Compound  System  Method  Remark  Surface stress along the cell's 6.20 Å edge (positive if tensile) [N/m]  Surface stress perpendicular to the cell's 6.20 Å edge (positive if tensile) [N/m]  Magnitude of the shear surface stress along the cell's 6.20 Å edge [N/m]
substrate-free film of 6 cation layers cut parallel to (10-10) from a wurtzite-type AlN crystal (P63mc)  (2×1) surface cell of 31 Å², 4 H2O adsorbed per side  r2SCAN+rVV10  not checked against measurements  0.76  0.26  0.00